Calculated properties

Task: estimate the PET-OMat-S (machine-learned potential) result for Co$_{4}$SiSn$_{3}$V$_{4}$ [P$\bar{4}$3m].
Answer: energy of mixing from VCoSi and VCoSn in the F-43m structure 28.66 meV/atom